Calculated properties

We ran r²SCAN on HoSeF (space group Pnma, no. 62) (temperature: 600 K) and found that its cubic anharmonic force as a percentage of the harmonic force at classical thermal displacements is 25, its percentage share of four-phonon interactions in the scattering of heat-conducting phonons is 22 and its percentage contribution of tunneling to thermal conductivity is 12.